ordered Sn0.5Ge0.5Se0.5S0.5 (P21/m, #11)
functional: r²SCAN+rVV10
enthalpy of formation: -0.36 eV/atom

Sr4NaN2I3 (R-3m, #166)
functional: r²SCAN+rVV10
enthalpy of formation: -1.35 eV/atom

Ga2In2Pt6B (R-3m, #166)
functional: r²SCAN
enthalpy of formation: -0.54 eV/atom

GaEuSiH (P3m1, #156)
functional: r²SCAN
enthalpy of formation: -0.55 eV/atom

Mo3Hf2C4 (C2/m, #12)
functional: PBEsol
enthalpy of formation: -0.50 eV/atom

MgNiSb2F16 (P-1)
functional: r²SCAN+rVV10
enthalpy of formation: -2.47 eV/atom

UPbO4 (Pbcm, #57)
functional: r²SCAN
enthalpy of formation: -2.67 eV/atom

Rh2S3 (R-3c, #167)
functional: r²SCAN
enthalpy of formation: -0.63 eV/atom
expt.: Rh2S3 (Pbcn): formation enthalpy = -262.47 kJ/mol, or -0.54406 eV/atom (298 K)